Calculated properties

transition-state theory on r²SCAN+rVV10 predicts that the reaction O-H* + Hf(MeCp)2Me(OMe) → O-Hf(MeCp)2Me* + MeOH (Hf(MeCp)2Me(OMe) = methoxo(methyl)bis(methylcyclopentadienyl)hafnium) at a full inhibitor layer of aniline (bound by aniline + OH* → C6H6N* + H2O; 4.2 per nm²), less one molecule per cell, on amorphous HfO2 with 6.7 OH/nm² (1.19 nm² surface unit cell, gas-phase pressure of 10 Pa) (remark: not checked against measurements; a surface atom is drawn up, over an unknown barrier; an unconfirmed saddle; one patch of a glass that a learned potential made; with estimated vibrations) has a log10 of the net rate per site in s⁻¹, ignoring competing reactions (150 °C) of -20.3, a log10 of the net rate per site in s⁻¹, ignoring competing reactions (250 °C) of -17.2 and a log10 of the net rate per site in s⁻¹, ignoring competing reactions (350 °C) of -15.1.